Simulation summary

c-BN, Si_B–Mg_B pair, defect charge 0, near-Cs geometry, strictly C1 / PBEsol at r2SCAN's lattice / ⟨d(Si–N)⟩ over 4 N neighbors of the defect Si 1.680 Å